First-principles data

Na5CaBr7 (space group Cmcm) by HSE06 → calculated band-gap energy 5.34 eV
NaLa3GeS7 (space group No. 173) by HSE06 → calculated band-gap energy 2.95 eV
BaLaAgS3 (space group No. 12) by HSE06 → calculated band-gap energy 2.03 eV
BaBe2VF8 (space group R-3) by HSE06 → calculated band-gap energy 4.71 eV
BaF2 (space group P63/mmc) by r2SCAN → calculated band-gap energy 6.65 eV; vs experiment: BaF2 (Fm-3m): band gap 10.5 eV
BaFeF6 (space group No. 139) by HSE06 → calculated band-gap energy 1.79 eV
TeSe2 (space group No. 1) by HSE06 → calculated band-gap energy 1.52 eV
RaCrN3 (space group No. 11) by HSE06 → calculated band-gap energy 0.00 eV
Cs2RbCu2F7 (space group I4/mmm) by HSE06 → calculated band-gap energy 2.90 eV
C6H6NO5P (space group Fdd2) by HSE06 → calculated band-gap energy 4.71 eV
LaTm3S6 (space group No. 11) by HSE06 (remark: 4f levels left out) → calculated band-gap energy 1.80 eV
Rb2Mg(SeO4)2·6H2O (space group No. 14) by HSE06 → calculated band-gap energy 6.23 eV